spinel Co2GeO4; r²SCAN; density 5.88 g/cm^3; E_coh 4.96 eV/atom
ScMgCd14 [P4/mmm]; r²SCAN; density 7.96 g/cm^3; energy relative to competing phases 28 meV per atom; E_coh 1.35 eV/atom; DOS(EF) 0.42 per eV per atom
La3HgO2 [P-3m1]; r²SCAN; density 8.22 g/cm^3; energy relative to competing phases 152 meV per atom; E_coh 5.09 eV/atom; DOS(EF) 0.50 per eV per atom
KGaSi2O6 leucite [I4_1/a]; r2SCAN+rVV10; density 2.95 g/cm^3; energy relative to competing phases 7 meV per atom; E_coh 5.80 eV/atom